Computed values

We ran r²SCAN+rVV10 on a Mo₃B₂(110) [P4/mbm]/MgO₂H₂(0001) [P3̄m1] junction (remark: this method failed a lab check: work of separation) and found that its work of separation is 0.534 J/m². When a BaSnO₃(110) [Pm3̄m]/HfO₂(110) [Fm3̄m] junction is calculated with r²SCAN+rVV10, the work of separation is 1.93 J/m², the shortest distance across is 1.99 Å and the interface dipole is 0.445 eV. When I4/mcm TiSb2(110) on Pmc21 AlGaN2(100) [wurtzite (11-20)] is calculated with r²SCAN+rVV10 (remark: this method failed a lab check: work of separation), the work of separation is 1.68 J/m². We ran r²SCAN+rVV10 on a Pt₂Si(112) [I4/mmm]/TaBO₄(100) [I4₁/amd] junction (remark: this method failed a lab check: work of separation) and found that its work of separation is 0.863 J/m².